DD-RSH-CAM predicts that a K substitutional on Al (K$_{\mathrm{Al}}$) in Al$_{4}$Sb$_{3}$As [P$\bar{4}$3m] (alloy with ordered site occupancies) has a closest potassium–arsenic distance, charge state -2 of 2.94 Å and a K displacement from the ideal lattice site, charge state -2 of 0.90 Å.
r2SCAN gives a K substitutional on Ga (K$_{\mathrm{Ga}}$) in Ga$_{7}$AlAs$_{8}$ [F$\bar{4}$3m] (ordered alloy, 24g site, CN = 4 (As), mean bond 2.46 Å) (remark: this charge state isn't settled) a closest potassium–arsenic distance, charge state 0 of 2.84 Å and a K displacement from the ideal lattice site, charge state 0 of 1.20 Å.